Calculated properties

| crystal | space group | case | theory | remark | result |
|---|---|---|---|---|---|
| hexagonal GaN | - | germanium dopant on a gallium site complexed with a vacant nitrogen site (Ge(Ga)–Va(N)) | DFT-HSE06 | - | total magnetisation (charge state +2) 0 Bohr magnetons; total magnetisation (charge state +1) 1 Bohr magnetons; total magnetisation (charge state 0) 0 Bohr magnetons |
| o-HfO2 | Pca21 | yttrium dopant on a hafnium site complexed with an yttrium dopant on a hafnium site (Y(Hf)–Y(Hf)) | DFT-HSE06 | the host may rearrange around Y_Hf–Y_Hf(+1) | total magnetisation (charge state +1) 1 Bohr magnetons |